Simulation summary

Task: estimate the r2SCAN meta-GGA result for ZrRhGe (F-43m, No. 216).
Answer: heat of formation -0.80 eV per atom

Task: estimate the r2SCAN meta-GGA result for the (10-17) surface of V5B12 (R-3m).
Answer: WF 4.49 eV

Task: estimate the r2SCAN meta-GGA result for Li<sub>2</sub>MgNi(100) surface (F-43m, No. 216) (spin polarization neglected).
Answer: WF 3.21 eV

Task: estimate the r2SCAN meta-GGA result for Mo<sub>5</sub>P<sub>6</sub> (P-6m2, No. 187).
Answer: modulus of elasticity in shear 124 GPa and Young's modulus E 311 GPa

Task: estimate the r2SCAN meta-GGA result for Mg<sub>3</sub>Zr<sub>4</sub>N<sub>7</sub> (C2/m, No. 12).
Answer: compression modulus 211 GPa

Task: estimate the r²SCAN+rVV10 result for W3Se10 (C2).
Answer: magnetization M 0.00 μ_B/atom

Task: estimate the r²SCAN+rVV10 result for KNaIr<sub>4</sub>Zn<sub>2</sub>Ge<sub>4</sub> (Pmma, No. 51).
Answer: cell volume per atom 18.7 A^3/atom

Q: What does r2SCAN meta-GGA give for Ba<sub>2</sub>ZrNbO<sub>6</sub> (P-6m2, No. 187)?
A: The cell volume per atom is 15.2 A^3/atom.